Computed values

BaMg6Ag3Au (P-6m2) was studied in vdW-DF3-opt1 (remark: doubtful: it includes the strain energy of another functional's geometry), where its formation energy referenced to the P-6m2 phases of BaMg6Ag4 and BaMg6Au4 equals -14.27 meV atom⁻¹.
Within HISS, Ta replacing Nb in NbW2Mo (Fm-3m) (with 12.5% tantalum) is found to have a N(E) within ~0.4 eV of E_F of 0.348 states/eV per atom.